Computed values

When a (110) thin film of AuBa2P (about 8 Å thick, orientation given in the ordered crystal's axes, with arsenic in place of the outermost phosphorus) is calculated with DFT-r2SCAN, the electron affinity is 2.6 eV. We ran DFT (LDA) on a two-dimensional crystal of S4Se2Sn3 (No. 12) (2-layer) and found that its electron affinity is 5.4 eV. We ran rev-vdW-DF2 on a two-dimensional crystal of S6Sn2Ti (No. 148) (1L) and found that its electron affinity is 6.4 eV. When the MgSe3TeZn3 (11-20) surface (No. 160) (film thickness 10.3 Å) is calculated with optB86b-vdW, the electron affinity is 3.9 eV.